Calculated properties

| crystal | case | theory | remark | result |
|---|---|---|---|---|
| Br/Mo(211) with 1.0 Br atoms nm⁻² adsorbed on the originally clean surface | periodic surface cell, 0.97 nm² in area | r2SCAN+rVV10 | from a provisional projection; r2SCAN+rVV10's magnetism here may be an artefact | mean ICOHP of the intact back bonds to Mo before the modification (surface Mo bonded to 1 Br of the added atoms) -2.58 eV; mean ICOHP of the intact back bonds to Mo after the modification (surface Mo bonded to 1 Br of the added atoms) -2.39 eV |
| monolayer MoS2 + 8.6 Cl/nm² adsorbed | periodic surface cell, 1.40 nm² in area | r2SCAN+rVV10 | a rebuilt layer, which a real surface needn't reach; from a provisional projection; its electronic state is in doubt | mean ICOHP of the intact back bonds to Mo before the modification (surface S bonded to 1 Cl of the added atoms) -3.46 eV; mean ICOHP of the intact back bonds to Mo after the modification (surface S bonded to 1 Cl of the added atoms) -3.62 eV |